Benchmark for Nd3MnGaS7 (P63)

Lattice constant c. In the lab it is 6.07 Å. Calculations give 6.157 Å with GGA-PBE.

Lattice constant a. Measurements give 9.91 Å. Calculations give 10.02 Å with GGA-PBE.